monoclinic YScTa<sub>2</sub>N<sub>4</sub>O<sub>2</sub> in No. 8 / MVS / calculated band gap: 1.6 eV
hexagonal ScAg<sub>3</sub>Zn<sub>2</sub>(10-10) surface in No. 194, film thickness 11.6 Å / HSE06 / calculated band gap: 0.0 eV
tetragonal Mg<sub>2</sub>Sc<sub>3</sub>Zr in No. 123 / HSE06 / calculated band gap: 0.0 eV
trigonal GaBAs<sub>2</sub>(11-20) surface in No. 156, film thickness 14.6 Å / HSE06 / calculated band gap: 0.6 eV
orthorhombic Sr<sub>2</sub>PbF<sub>6</sub> in No. 71 / MGGAC / calculated band gap: 5.3 eV
IrAsTe in P21/c, (100) surface, 12.4 Å film / HSE06 / calculated band gap: 0.9 eV
MoTe2 in P-6m2 / LDA / calculated band gap: 1.0 eV; vs observed: MoTe2 (P63/mmc): band gap 1.0 eV (single crystal, resistivity versus temperature)
GaAl3N2P2 in Cm / HSE06 / calculated band gap: 0.2 eV
cubic RhPtGe(110) surface in No. 216, film thickness 10.1 Å / HSE06 / calculated band gap: 0.0 eV
tetragonal Zr<sub>5</sub>Fe<sub>4</sub>Co(110) surface in No. 123, film thickness 4.4 Å / PBEsol+DMFT / calculated band gap: 0.0 eV
tetragonal Nb<sub>5</sub>Cr<sub>4</sub>Al(101) surface in No. 123, film thickness 12.2 Å / PBEsol / calculated band gap: 0.0 eV
orthorhombic Ti<sub>6</sub>O in No. 65 / vdW-DF-cx / calculated band gap: 0.0 eV
trigonal LiTl<sub>2</sub>GaF<sub>6</sub>(11-20) surface in No. 164, film thickness 11.7 Å / HSEsol / calculated band gap: 6.0 eV
trigonal YScCu<sub>2</sub>O<sub>4</sub>(11-20) surface in No. 164, film thickness 8.4 Å / HSE06 / calculated band gap: 3.3 eV
orthorhombic Pd<sub>2</sub>PtGe<sub>2</sub>(100) surface in No. 36, film thickness 7.6 Å / PBEsol / calculated band gap: 0.0 eV
orthorhombic Pb<sub>4</sub>SnSe<sub>2</sub>Te<sub>3</sub>(010) surface in No. 44, film thickness 12.6 Å / optB88-vdW / calculated band gap: 1.0 eV
Co<sub>3</sub>Pd, (0001) film, ca. 8 Å thick, outermost palladium exchanged for tungsten / mTASK / calculated band gap: 0.0 eV
tetragonal TiTa<sub>2</sub>(110) surface in No. 139, film thickness 9.3 Å / TASK / calculated band gap: 0.0 eV
MgPtIn, (110) film, about 11 Å thick / HISS+SOC / calculated band gap: 0.0 eV
Zr2MoGe2 in P4/mbm, (100) surface, 6.8 Å film / HSE06 / calculated band gap: 0.0 eV
InSb3STe5 in Cm, sheet, 1 layer / HSE06+D3 / calculated band gap: 0.8 eV
tetragonal RaBe<sub>2</sub>P<sub>2</sub>(100) surface in No. 139, film thickness 5.6 Å / HSE06 / calculated band gap: 0.5 eV
cubic Pd<sub>6</sub>Ag<sub>2</sub>B(111) surface in No. 225, film thickness 13.9 Å / r2SCAN+SOC / calculated band gap: 0.0 eV
monoclinic V<sub>2</sub>GeO<sub>6</sub> in No. 12 / PBEsol+DMFT / calculated band gap: 0.0 eV
Hf6GaBi2 in P-62m, (10-10) surface, 19.7 Å film / HSE12s / calculated band gap: 0.0 eV
AgGePS in R3m / LDA / calculated band gap: 0.0 eV
tetragonal BeZnSn<sub>2</sub>As<sub>4</sub>(100) surface in No. 82, film thickness 8.6 Å / LDA / calculated band gap: 0.6 eV
CsCl-type OsAl(110) surface, film thickness 12.7 Å / HSEsol / calculated band gap: 0.0 eV; vs observed: bulk OsAl (Pm-3m): band gap 0 eV (a metal, no gap)
MnP-type PdSn(110) surface, film thickness 9.9 Å / r2SCAN / calculated band gap: 0.0 eV; vs observed: bulk PdSn (B31, Pnma): band gap 0 eV (a metal, no gap)
rhombohedral VTi<sub>3</sub>C<sub>3</sub>N(11-20) surface in No. 160, film thickness 4.5 Å / HSE06 / calculated band gap: 0.0 eV
monoclinic InGa<sub>2</sub>AlO<sub>6</sub>(001) surface in No. 15, film thickness 10.4 Å / r2SCAN / calculated band gap: 2.1 eV
Bi3S4 in R-3m / HSE06+D3(BJ) / calculated band gap: 0.0 eV